First-principles data

Sr3AlGaAs4 (C2) by PET-OMAD-S+D3(BJ) (machine-learned potential) -> bulk elastic modulus 50 GPa
Rb3HCl2 (P-3m1) by DFT (PBEsol) -> bulk elastic modulus 14 GPa
LaPt4 (I4/mmm) by r2SCAN meta-GGA -> bulk elastic modulus 159 GPa
Sn2Ge3SeTe4 (R3m) by MACE-MPA-0 (machine-learned potential) -> bulk elastic modulus 28 GPa
MnCuFeGe3 (Imma) by PET-OMat-S (machine-learned potential) -> bulk elastic modulus 118 GPa
MnS2O6F2 (P-3) by LDA+U -> bulk elastic modulus 32 GPa
PtAg3 (I4/mmm) by MACE-MPA-0 (machine-learned potential) -> bulk elastic modulus 111 GPa
CaLa2Zn (P4mm) by DFT (PBEsol) -> bulk elastic modulus 29 GPa
CaLa2CBi (P4/mmm) by DFT (PBEsol) -> bulk elastic modulus 61 GPa
LaPt4Au8 (I4/mmm) by DFT (PBEsol) -> bulk elastic modulus 166 GPa
TiRu4Si2Ge (Pmmm) by r2SCAN meta-GGA -> bulk elastic modulus 255 GPa
ScPtAg (P4/nmm) by PET-MAD-S 1.6 (machine-learned potential) -> bulk elastic modulus 97 GPa